Simulation summary

With r2SCAN+rVV10//rev-vdW-DF2, we obtain for adsorbed SiH4 on Si-terminated NiSi2(111) carrying 13.0 pre-adsorbed Ni per nm² (in-plane cell area 1.15 nm²) (remark: the same calculation in rev-vdW-DF2 missed its lab check on clean surfaces) an adsorption energy (negative values indicate binding) of -1.91 eV.
Calculations on SiH3OC(CH3)(CHC(CH3)(O)) adsorbed on the Ir (100) facet with r2SCAN+rVV10//rev-vdW-DF2 (remark: the same calculation in rev-vdW-DF2 missed its lab check; a lower, chelated state may have been missed) yield an adsorption energy (negative values indicate binding) of -2.53 eV and an energy of formation from CH4(g), H2O(g), SiH4(g) and H2(g) of 3.30 eV.